At the DFT (PBEsol) level, NbTaN2 (P-6m2) shows a DOS(E_F) of 0.191 states/eV per atom, an average band velocity magnitude at E_F of 4.583 10⁵ m/s, a VRH shear modulus G of 223.3 GPa, a modulus of elasticity (Hill average) of 553.2 GPa, an elastic stiffness c11 of 654.9 GPa and an elastic stiffness c12 of 224.9 GPa.

At the DFT (LDA) level, a 2D sheet of 1T-TiSSe (2 layers) shows a DOS(E_F) of 0.272 states/eV per atom.

According to rVV10, a sheet of MnFeP2Te6 (R3) (2 layers) has a DOS(E_F) of 0.610 states/eV per atom, a spin polarization near the Fermi level of -47.81 % and a maximum spin magnetic moment on a single atom of 3.005 μB.

According to DFT (PBE), the (11-20) surface of TaNbC2 (P-6m2) (9.2 Å film) has a DOS(E_F) of 0.353 states/eV per atom.

According to DFT (r2SCAN), a (010)-oriented surface of TiSi2 (Immm) (8.5 Å film) has a DOS(E_F) of 0.304 states/eV per atom.

At the DFT (r2SCAN) level, a (111)-oriented surface of fluorite-type NiSi2 (15.6 Å film) shows a DOS(E_F) of 0.334 states/eV per atom.

At the DFT (PBEsol) level, a (11-20)-oriented surface of Ge3C (R3m) (5.5 Å film) shows a DOS(E_F) of 0.513 states/eV per atom.

At the PBE+D3(BJ) level, a sheet of TaSe2 (P63/mmc) (3 layers) shows a DOS(E_F) of 0.911 states/eV per atom.

At the DFT (PBE) level, a (001)-oriented slab of Al2Ti (about 12 Å thick) shows a DOS(E_F) of 0.385 states/eV per atom.

At the DFT (PBE) level, a (010)-oriented surface of AlBP2 (Cm) (8.3 Å film) shows a DOS(E_F) of 0.368 states/eV per atom.

At the DFT (PBE) level, a (11-20)-oriented surface of δ-WN (5.7 Å film) shows a DOS(E_F) of 0.281 states/eV per atom.

At the DFT (r2SCAN) level, a (010)-oriented surface of Cu5Pt (C2/m) (11.8 Å film) shows a DOS(E_F) of 0.320 states/eV per atom.

According to DFT (PBE), the (100) surface of PtNiGe2 (Pmn21) (7.3 Å film) has a DOS(E_F) of 0.460 states/eV per atom.

At the rev-vdW-DF2 level, a 2D sheet of VSeTe (P-3m1) (2 layers) shows a DOS(E_F) of 0.194 states/eV per atom, a spin polarization near the Fermi level of -51.76 % and a maximum spin magnetic moment on a single atom of 0.851 μB.

According to DFT (PBE), In (Im-3m) has a DOS(E_F) of 0.471 states/eV per atom and an average band velocity magnitude at E_F of 14.47 10⁵ m/s.

According to PBE+D3(BJ), a 2D sheet of NbFeSe4 (Cm) (1 layer) has a DOS(E_F) of 0.279 states/eV per atom.